DFT results

## Ti2NbC2N (No. 156), keeping the HfTi2C2N lattice
SCAN results
density of states within about 0.2 eV of the Fermi energy: 0.325 states/eV per atom